First-principles data

[HISS] Al2O3/In0.5Ga0.5As(110) interface with a nearby arsenic vacancy, 0.6 Å into the In0.5Ga0.5As from interface 1, the upper (110) face of In0.5Ga0.5As against Al2O3, at a site bonded to 1 Al + 2 Ga + 1 In (remark: one site in one model; the same calculation in HSE06 missed its lab check): effective correlation energy U (charge +2) = -0.38 eV, effective correlation energy U (charge +1) = 1.04 eV
[TASK] interstitial O near the interface of amorphous HfO2 on amorphous In3GaZn2O8, 5.1 Å into the amorphous HfO2 from interface 1, bonded to 2 Hf + 1 O at charge 0, bonded to 3 Hf at charge -2 (remark: one site in one model; includes a wider rearrangement of the stack; the same calculation in HSE06 missed its lab check): effective correlation energy U (charge -1) = 0.05 eV
[HSE06] an Al vacancy near the interface of Si3N4 on the polar faces of Al0.25Ga0.75N, 1.4 Å into the Al0.25Ga0.75N from interface 2, the N face, (000-1), of Al0.25Ga0.75N against Si3N4, at a site bonded to 4 N (remark: one site in one model; includes a wider rearrangement of the stack; not converged with the cell's size; a broken-symmetry spin state; this method missed its lab check): effective correlation energy U (charge -1) = 0.18 eV
[HSE06] HfO2/GaAs(110) interface with a nearby oxygen vacancy, 4.2 Å inside the amorphous HfO2 layer from interface 1, the top (110) GaAs face, 4 Hf neighbours bonded (remark: one site in one model; includes a wider rearrangement of the stack; not converged with the cell's size; this method missed its lab check): effective correlation energy U (charge 0) = 1.30 eV
[HISS] nitrogen on the oxygen site near the interface of a-Al2O3 on a-InGa3Zn2O8, 0.2 Å from interface 1 in a-InGa3Zn2O8, coordinated by 1 Al, 1 Ga and 1 Zn (remark: one site in one model; includes a wider rearrangement of the stack; not converged with the cell's size; the same calculation in HSE06 missed its lab check): effective correlation energy U (charge +1) = -0.35 eV
[HISS] silicon vacancy near the interface of HfO2/SiO2 on the (110) surface of Si, 0.6 Å into the Si from interface 4, the lower (110) face of Si against SiO2, at a site bonded to 1 O + 3 Si (remark: one site in one model; the defect moves or rebonds away from this site; includes a wider rearrangement of the stack; not converged with the cell's size; the same calculation in HSE06 missed its lab check): effective correlation energy U (charge +1) = -0.57 eV, effective correlation energy U (charge 0) = 2.32 eV, effective correlation energy U (charge -1) = -0.61 eV
[HSE06] near-interface oxygen interstitial in SiO2/4H-SiC(1-100), 0.0 Å into 4H-SiC from interface 2, bonded to 1 C + 1 Si at charge +1 and to 2 Si at charge -2 (remark: one site in one model; its rebonding leaves an atom further out short of a bond; its depth differs with its charge; this method missed its lab check): effective correlation energy U (charge 0) = 3.22 eV
[TASK] V_O defect in the vicinity of the interface between a-Al2O3 and the (11-20) surface of ZnO, 2.1 Å from interface 1 in a-Al2O3, coordinated by 3 Al (remark: one site in one model; not converged with the cell's size; a charge may be bound only by the small cell; a lower structure may be missing; the same calculation in HSE06 missed its lab check): effective correlation energy U (charge +1) = -1.49 eV
[r²SCAN] zinc on the silicon site near the interface of a-SiO2 on a-InGaZnO4, 0.5 Å from interface 2 in a-SiO2, coordinated by 4 O (remark: one site in one model; includes a wider rearrangement of the stack; involves a charge at which the stack's own anions bond to each other; not converged with the cell's size; the same calculation in HSE06 missed its lab check): effective correlation energy U (charge -1) = 0.48 eV
[HSE06] interstitial H near the interface of SiO2 on relaxed Si0.25Ge0.75(001), within amorphous SiO2, 1.2 Å off interface 2, attached to 1 Ge in charge state q = +1, to 1 Si in charge state q = -1 (remark: one site in one model; its rebonding leaves an atom further out short of a bond; its depth differs with its charge; this method missed its lab check): effective correlation energy U (charge 0) = -0.17 eV
[r²SCAN] near-interface V_Si in the Si(001)/SiO2 system, interface model 3, 3.4 Å into Si from interface 1, 4-fold Si-coordinated site (remark: one site in one model; a nearby site is lower; a lower state of another sort isn't counted; includes a wider rearrangement of the stack; the same calculation in HSE06 missed its lab check): effective correlation energy U (charge 0) = 1.17 eV, effective correlation energy U (charge -1) = 0.43 eV
[TASK] nitrogen on the oxygen site near the interface of a-HfO2 on a-InGaZn4O7, 1.9 Å from interface 2 in a-InGaZn4O7, coordinated by 1 Ga, 1 In and 2 Zn (remark: one site in one model; a nearby site is lower; a lower state of another sort isn't counted; includes a wider rearrangement of the stack; not converged with the cell's size; the same calculation in HSE06 missed its lab check): effective correlation energy U (charge +4) = -0.15 eV, effective correlation energy U (charge +3) = 0.82 eV
[r²SCAN] Pt on Si's site near the interface of pseudomorphic Si0.75Ge0.25 on Si(001), depth 2.1 Å in Si0.75Ge0.25 from interface 1, 4 Si nearest neighbours (remark: one site in one model): effective correlation energy U (charge 0) = 0.52 eV, effective correlation energy U (charge -1) = 0.24 eV
[r²SCAN] interstitial O in amorphous InGaZnO4, at a site where it rests at charge 0 as a peroxide ion, with O bonded to Ga at 2.05 Å, and O bonded to In at 2.15 Å, In at 2.21 Å, In at 2.65 Å (remark: a learned potential made the glass; not checked against measurements, and a related check on crystals missed; a single hole may be bound too weakly; one site in one model; includes a lasting rearrangement of the glass): effective correlation energy U = -0.13 eV
[HSE06 (relaxed in HSE06)] O2 as a molecular interstitial in an amorphous oxide with cation composition In:Ga = 1:5, next to a void, where at charge 0 it settles as molecular O2 in the triplet state, both O atoms lacking bonds to metal cations (remark: a learned potential made the glass; not checked against measurements, and a related check on crystals missed; one site in one model): effective correlation energy U = 0.52 eV
[HISS] oxygen interstitial (O_i) in amorphous In-Zn oxide with In:Zn = 5:1, at a site where it relaxes in charge state 0 to a peroxide ion, with O–In bonds of 2.19, 2.20 and 2.64 Å on one O and 2.13 and 2.29 Å on the other (remark: a learned potential made the glass; not checked against measurements, and a related check on crystals missed; a single hole may be bound too weakly; one site in one model; includes a lasting rearrangement of the glass; a lower form of another sort isn't counted): effective correlation energy U = -1.06 eV